Computed values

Q: What does r²SCAN+U give for a (100)-oriented surface of LaMoO$_4$ in Cmcm (terminated by LaMoO$_4$ over LaMoO$_4$)?
A: The occupied surface-state energy relative to the VBM is 0.43 eV and the half the trace of the surface stress tensor (tensile positive) is 1.2 N/m.

Q: What does r²SCAN give for a (010)-oriented surface of Sn$_7$GeO$_{16}$ in Immm (terminated by 4 O over Sn$_7$GeO$_8$)?
A: The occupied surface-state energy relative to the VBM is 0.41 eV and the half the trace of the surface stress tensor (tensile positive) is 0.7 N/m.

Q: What does r²SCAN+U give for a (101)-oriented surface of Ba$_3$CrO$_5$ in I4/mcm (terminated by a half layer of O over O and Ba)?
A: The occupied surface-state energy relative to the VBM is 0.40 eV and the half the trace of the surface stress tensor (tensile positive) is 0.2 N/m.

Task: estimate the r²SCAN result for the (001) surface of CoGa2Se4 in I-4 (ending in half a plane of Ga over 2 Se).
Answer: occupied surface-state energy relative to the VBM 0.30 eV, offset of the empty surface band minimum below the bulk CBM 0.48 eV and half the trace of the surface stress tensor (tensile positive) 0.4 N/m

Task: estimate the r²SCAN result for a (100)-oriented surface of orthorhombic AgAlO$_2$ (terminated by O over AgAl).
Answer: occupied surface-state energy relative to the VBM 0.69 eV and half the trace of the surface stress tensor (tensile positive) 0.1 N/m

Q: What does r²SCAN give for a (100)-oriented surface of Sr$_2$V$_2$O$_7$ in P$\bar{1}$ (terminated by O over O and O)?
A: The occupied surface-state energy relative to the VBM is 0.15 eV and the half the trace of the surface stress tensor (tensile positive) is 0.9 N/m.

Task: estimate the r²SCAN result for a (100)-oriented surface of BaMg$_2$Ti$_2$O$_7$ in Imm2 (terminated by BaMg$_2$Ti$_2$O$_7$ over BaMg$_2$Ti$_2$O$_7$).
Answer: occupied surface-state energy relative to the VBM 0.38 eV, offset of the empty surface band minimum below the bulk CBM 0.22 eV and half the trace of the surface stress tensor (tensile positive) 2.6 N/m

Q: What does r²SCAN give for a (010)-oriented surface of CaYCuSe$_3$ in Cmcm (terminated by Ca over 2 Se)?
A: The occupied surface-state energy relative to the VBM is 0.21 eV and the half the trace of the surface stress tensor (tensile positive) is -0.8 N/m.

Q: What does r²SCAN give for a (110)-oriented surface of GeSiS$_4$ in I$\bar{4}$ (terminated by a half layer of Ge over S)?
A: The occupied surface-state energy relative to the VBM is 0.58 eV, the offset of the empty surface band minimum below the bulk CBM is 0.12 eV and the half the trace of the surface stress tensor (tensile positive) is 1.0 N/m.

Task: estimate the r²SCAN result for a (001)-oriented surface of Cs$_3$(HSeO$_4$)(SeO$_4$) in P2$_1$/m (terminated by O over Cs).
Answer: occupied surface-state energy relative to the VBM 0.13 eV and half the trace of the surface stress tensor (tensile positive) 0.3 N/m

Q: What does r²SCAN+rVV10 give for a (001)-oriented surface of C$_{12}$H$_{14}$O$_{16}$Zn$_3$ in P$\bar{1}$ (terminated by HO over O)?
A: The occupied surface-state energy relative to the VBM is 0.11 eV and the half the trace of the surface stress tensor (tensile positive) is -0.2 N/m.

Q: What does r²SCAN give for a (110)-oriented surface of Rb$_2$Ag(SCN)$_3$ in P2$_1$/c (terminated by Rb over N and N)?
A: The occupied surface-state energy relative to the VBM is 0.46 eV, the offset of the empty surface band minimum below the bulk CBM is 0.12 eV and the half the trace of the surface stress tensor (tensile positive) is 0.0 N/m.

Q: What does r²SCAN give for a (010)-oriented surface of Mg$_3$CdO$_4$ in Pmn2$_1$ (terminated by MgCdO over O)?
A: The occupied surface-state energy relative to the VBM is 0.42 eV and the half the trace of the surface stress tensor (tensile positive) is -1.0 N/m.

Q: What does r²SCAN give for the (110) surface of Cs2LiCo(CN)6 in Fm-3m (ending in 2 N over 2 C)?
A: The occupied surface-state energy relative to the VBM is 0.47 eV and the half the trace of the surface stress tensor (tensile positive) is 0.1 N/m.

Task: estimate the r²SCAN+U result for a (001)-oriented surface of SrFeF$_5$ in P2$_1$/c (terminated by F over F and F).
Answer: occupied surface-state energy relative to the VBM 0.66 eV, offset of the empty surface band minimum below the bulk CBM 0.14 eV and half the trace of the surface stress tensor (tensile positive) 0.6 N/m

Q: What does r²SCAN give for a (10$\bar{1}$)-oriented surface of AgMn(PO$_4$)$_2$ in C2/m (terminated by O over O and 2 O)?
A: The occupied surface-state energy relative to the VBM is 0.14 eV, the offset of the empty surface band minimum below the bulk CBM is 0.11 eV and the half the trace of the surface stress tensor (tensile positive) is 1.6 N/m.

Task: estimate the r²SCAN result for a (100)-oriented surface of LaGaTiO$_5$ in C2/c (terminated by O over O and LaGaTiO).
Answer: occupied surface-state energy relative to the VBM 0.33 eV and half the trace of the surface stress tensor (tensile positive) 2.4 N/m

Task: estimate the r²SCAN+U result for a (001)-oriented surface of Mn$_2$Si(P$_2$O$_7$)$_2$ in C2/c (terminated by O over O and P).
Answer: occupied surface-state energy relative to the VBM 1.04 eV and half the trace of the surface stress tensor (tensile positive) -1.7 N/m

Q: What does r²SCAN give for the (100) surface of Ge3Sb4O12 in I-43d (ending in half a plane of Ge over 2 O)?
A: The occupied surface-state energy relative to the VBM is 0.60 eV, the offset of the empty surface band minimum below the bulk CBM is 0.76 eV and the half the trace of the surface stress tensor (tensile positive) is -0.5 N/m.

Q: What does r²SCAN give for the (121) surface of ScAlO3 perovskite in Pnma (ending in O over 2 O, O and O)?
A: The occupied surface-state energy relative to the VBM is 0.79 eV, the offset of the empty surface band minimum below the bulk CBM is 0.10 eV and the half the trace of the surface stress tensor (tensile positive) is 2.3 N/m.

Q: What does r²SCAN give for a (02$\bar{2}$1)-oriented surface of AlPO$_4$-31 (terminated by a half layer of O over O, a half layer of O and O)?
A: The occupied surface-state energy relative to the VBM is 2.18 eV, the offset of the empty surface band minimum below the bulk CBM is 0.29 eV and the half the trace of the surface stress tensor (tensile positive) is 0.1 N/m.

Task: estimate the r²SCAN result for a (10$\bar{1}$)-oriented surface of Ag$_5$BiO$_4$ in P2$_1$/c (terminated by a half layer of Ag over O, O, Ag$_2$Bi, Ag$_2$O$_4$, Ag$_2$Bi, O, O, 4 Ag and O).
Answer: occupied surface-state energy relative to the VBM 0.11 eV, offset of the empty surface band minimum below the bulk CBM 0.80 eV and half the trace of the surface stress tensor (tensile positive) 1.2 N/m

Task: estimate the r²SCAN result for the (001) surface of InO in I4/mmm (ending in In over 2 O).
Answer: occupied surface-state energy relative to the VBM 0.55 eV and half the trace of the surface stress tensor (tensile positive) -1.4 N/m

Task: estimate the r²SCAN+U+rVV10 result for a (010)-oriented surface of K$_2$CoCl$_4$ in P2$_1$/c (terminated by Cl over KCl).
Answer: occupied surface-state energy relative to the VBM 0.42 eV and half the trace of the surface stress tensor (tensile positive) 0.0 N/m

Q: What does r²SCAN give for the (010) surface of InAlN2 in Pmc21 (ending in InN over Al)?
A: The occupied surface-state energy relative to the VBM is 0.27 eV, the offset of the empty surface band minimum below the bulk CBM is 0.17 eV and the half the trace of the surface stress tensor (tensile positive) is -0.5 N/m.

Task: estimate the r²SCAN result for a (100)-oriented surface of CaO$_2$ in Pna2$_1$ (terminated by O over Ca).
Answer: occupied surface-state energy relative to the VBM 0.71 eV, offset of the empty surface band minimum below the bulk CBM 0.43 eV and half the trace of the surface stress tensor (tensile positive) 0.3 N/m

Q: What does r²SCAN give for a (121)-oriented surface of BiNbO$_4$ in Pnna (terminated by O over O and 2 O)?
A: The occupied surface-state energy relative to the VBM is 0.23 eV, the offset of the empty surface band minimum below the bulk CBM is 0.10 eV and the half the trace of the surface stress tensor (tensile positive) is 1.0 N/m.

Task: estimate the r²SCAN result for a (010)-oriented surface of LaSi$_3$N$_5$ in P2$_1$2$_1$2$_1$ (terminated by N over Si).
Answer: occupied surface-state energy relative to the VBM 0.46 eV, offset of the empty surface band minimum below the bulk CBM 0.58 eV and half the trace of the surface stress tensor (tensile positive) -1.5 N/m

Task: estimate the r²SCAN result for a (011)-oriented surface of SrGeOSe$_2$ in P2$_1$2$_1$2$_1$ (terminated by Sr over Se).
Answer: occupied surface-state energy relative to the VBM 0.74 eV, offset of the empty surface band minimum below the bulk CBM 0.74 eV and half the trace of the surface stress tensor (tensile positive) -0.3 N/m

Q: What does r²SCAN+U give for a (131)-oriented surface of LiLa$_4$NiO$_8$ in Cmmm (terminated by a half layer of O over 2 La)?
A: The occupied surface-state energy relative to the VBM is 0.20 eV, the offset of the empty surface band minimum below the bulk CBM is 0.17 eV and the half the trace of the surface stress tensor (tensile positive) is 0.3 N/m.

Task: estimate the r²SCAN+U result for a (110)-oriented surface of NiV$_2$O$_6$ in C2/c (terminated by O (out of VO$_2$) over VO (out of VO$_2$) and O).
Answer: occupied surface-state energy relative to the VBM 0.18 eV and half the trace of the surface stress tensor (tensile positive) 0.6 N/m

Task: estimate the r²SCAN result for the (101) surface of GdNbO4 in I41/a (ending in GdO over O).
Answer: occupied surface-state energy relative to the VBM 0.10 eV, offset of the empty surface band minimum below the bulk CBM 0.11 eV and half the trace of the surface stress tensor (tensile positive) 1.4 N/m